When the reaction Ru(cymene)(chd)* → Ru(cyclo[CH2CHCHCHCHCH])(cymene)* + H* on Ru(0001) precovered with 0.6 cymene per nm² (1.59 nm² cell, chd: 1,3-cyclohexadiene, cymene: p-cymene) is calculated with optB88-vdW//rev-vdW-DF2 (remark: the same calculation in rev-vdW-DF2 missed its lab check on clean surfaces' barriers), the activation barrier from the adsorbed reactant is 0.67 eV and the energy of the transition state less that on the clean surface, both relative to the gas is 0.16 eV.